At the r²SCAN level, interstitial O in epsilon-Cu3Sn (Pmmn) shows an O–host binding energy for a single guest atom of 0.88 eV, a volume change on inserting one O atom of 14.0 Å^3 and a change in total magnetization of the cell upon insertion of one O atom of 0.00 μ_B. According to r2SCAN+rVV10, an interstitial oxygen atom (O_i) in tin telluride Sn5Te7 (C2/m, monoclinic) has an O–host binding energy for a single guest atom of 1.22 eV, a volume change on inserting one O atom of 14.1 Å^3 and a change in total magnetization of the cell upon insertion of one O atom of 0.00 μ_B. According to DFT-LDA, an interstitial oxygen atom (O_i) in yttrium hafnium nitride YHfN2 (R-3m, rhombohedral) has an O–host binding energy for a single guest atom of 1.60 eV, a volume change on inserting one O atom of 11.2 Å^3 and a change in total magnetization of the cell upon insertion of one O atom of 0.00 μ_B. According to BEEF-vdW, an interstitial oxygen atom (O_i) in Ta-W compound TaW7 (P4/mmm, tetragonal) has an O–host binding energy for a single guest atom of 0.05 eV, a volume change on inserting one O atom of 7.6 Å^3 and a change in total magnetization of the cell upon insertion of one O atom of 0.00 μ_B. According to r²SCAN, the oxygen self-interstitial (O_i) in gadolinium indium oxide GdInO3 (P6_3cm, hexagonal) has an O–host binding energy for a single guest atom of -1.29 eV, a volume change on inserting one O atom of 3.6 Å^3 and a change in total magnetization of the cell upon insertion of one O atom of 0.00 μ_B. At the r2SCAN+U level, the oxygen self-interstitial (O_i) in barium nickel uranium oxide Ba2NiUO6 (Fm-3m, cubic) shows an O–host binding energy for a single guest atom of -1.01 eV, a volume change on inserting one O atom of 10.9 Å^3, a change in total magnetization of the cell upon insertion of one O atom of 0.00 μ_B and a magnitude of the volume change on inserting one O atom of 10.94 Å^3. According to r²SCAN, an interstitial oxygen atom (O_i) in magnesium silicide Mg2Si (Pnma, orthorhombic) has an O–host binding energy for a single guest atom of 3.86 eV, a volume change on inserting one O atom of 8.6 Å^3 and a change in total magnetization of the cell upon insertion of one O atom of 0.00 μ_B. At the r²SCAN level, interstitial O in LaNi5Ge3 (Cmcm) shows an O–host binding energy for a single guest atom of 2.24 eV, a volume change on inserting one O atom of 8.9 Å^3 and a change in total magnetization of the cell upon insertion of one O atom of 0.00 μ_B. According to r²SCAN, an interstitial oxygen atom (O_i) in Fe-Pt compound Fe8Pt (I4/mmm, tetragonal) has an O–host binding energy for a single guest atom of 1.37 eV, a volume change on inserting one O atom of 9.8 Å^3 and a change in total magnetization of the cell upon insertion of one O atom of 1.13 μ_B. According to r²SCAN, interstitial O in Pt7Ag3 (Amm2) has an O–host binding energy for a single guest atom of -0.98 eV, a volume change on inserting one O atom of 12.8 Å^3 and a change in total magnetization of the cell upon insertion of one O atom of 0.00 μ_B. At the r²SCAN level, interstitial O in Zr3GaO (Cmcm) shows an O–host binding energy for a single guest atom of 4.41 eV, a volume change on inserting one O atom of 7.2 Å^3 and a change in total magnetization of the cell upon insertion of one O atom of 0.00 μ_B. At the r²SCAN level, interstitial O in MnNi7 (Fm-3m) shows an O–host binding energy for a single guest atom of 0.06 eV, a volume change on inserting one O atom of 10.1 Å^3 and a change in total magnetization of the cell upon insertion of one O atom of 1.09 μ_B. According to GGA-PBEsol, interstitial O in murdochite-type Ni6MnO8 (Fm-3m) has an O–host binding energy for a single guest atom of -1.52 eV, a volume change on inserting one O atom of 9.6 Å^3, a change in total magnetization of the cell upon insertion of one O atom of 0.00 μ_B and a magnitude of the volume change on inserting one O atom of 9.64 Å^3. According to r²SCAN, the oxygen self-interstitial (O_i) in pyrophanite (TiMnO3) has an O–host binding energy for a single guest atom of -1.16 eV, a volume change on inserting one O atom of 0.6 Å^3, a change in total magnetization of the cell upon insertion of one O atom of 0.00 μ_B and a magnitude of the volume change on inserting one O atom of 0.62 Å^3. According to r²SCAN, an interstitial oxygen atom (O_i) in C54 TiSi2 (Fddd, orthorhombic) has an O–host binding energy for a single guest atom of 1.10 eV, a volume change on inserting one O atom of 8.8 Å^3 and a change in total magnetization of the cell upon insertion of one O atom of 0.00 μ_B. According to r²SCAN, the oxygen self-interstitial (O_i) in ilmenite-type MnNiO3 has an O–host binding energy for a single guest atom of -2.89 eV, a volume change on inserting one O atom of 8.2 Å^3, a change in total magnetization of the cell upon insertion of one O atom of 0.00 μ_B and a magnitude of the volume change on inserting one O atom of 8.21 Å^3. According to r²SCAN, an interstitial oxygen atom (O_i) in Er-Mg-Au compound ErMgAu (P-62m, hexagonal) (remark: 4f moments left out) has an O–host binding energy for a single guest atom of 4.55 eV, a volume change on inserting one O atom of 6.0 Å^3 and a change in total magnetization of the cell upon insertion of one O atom of 0.00 μ_B. According to r²SCAN, an interstitial oxygen atom (O_i) in zirconium titanium arsenide ZrTiAs (I4/mmm, tetragonal) (remark: in a cell of 24 atoms) has an O–host binding energy for a single guest atom of 4.27 eV and a volume change on inserting one O atom of 5.8 Å^3. According to r²SCAN, an interstitial oxygen atom (O_i) in NiAs-type AlP (P6_3/mmc, hexagonal) has an O–host binding energy for a single guest atom of 2.50 eV, a volume change on inserting one O atom of 11.2 Å^3 and a change in total magnetization of the cell upon insertion of one O atom of 0.00 μ_B. At the r²SCAN level, an interstitial oxygen atom (O_i) in yttrium hafnium nitride YHf3N4 (P6_3/mmc, hexagonal) shows an O–host binding energy for a single guest atom of 2.25 eV, a volume change on inserting one O atom of 11.7 Å^3 and a change in total magnetization of the cell upon insertion of one O atom of 0.00 μ_B. At the r²SCAN level, an interstitial oxygen atom (O_i) in Mn-Co compound MnCo7 (Fm-3m, cubic) shows an O–host binding energy for a single guest atom of 0.84 eV, a volume change on inserting one O atom of 9.6 Å^3 and a change in total magnetization of the cell upon insertion of one O atom of 0.07 μ_B. According to r²SCAN, an interstitial oxygen atom (O_i) in zirconium titanium carbide Zr2TiC2 (C2/m, monoclinic) has an O–host binding energy for a single guest atom of 5.91 eV, a volume change on inserting one O atom of 0.2 Å^3 and a change in total magnetization of the cell upon insertion of one O atom of 0.00 μ_B. At the r²SCAN level, interstitial O in Ti2InN (P63/mmc) shows an O–host binding energy for a single guest atom of 2.83 eV, a volume change on inserting one O atom of 10.9 Å^3 and a change in total magnetization of the cell upon insertion of one O atom of 0.00 μ_B. According to r²SCAN, an interstitial oxygen atom (O_i) in Zr4C3N (R-3m, rhombohedral) has an O–host binding energy for a single guest atom of 0.75 eV, a volume change on inserting one O atom of 11.2 Å^3 and a change in total magnetization of the cell upon insertion of one O atom of 0.00 μ_B.